Within r²SCAN+rVV10, ZrO$_{2}$ (polar orthorhombic, No. 29) doped with Sc and Nb on 3.12% and 3.12% of the cation sites respectively (fully relaxed, single Zr$_{30}$ScNbO$_{64}$ SQS) is found to have a mean static permittivity (at fixed strain) of 25.5, a static permittivity along the long axis a (at fixed strain) of 21.8, a static permittivity along b (at fixed strain) of 27.3 and a static permittivity along the polar axis c (at fixed strain) of 27.3.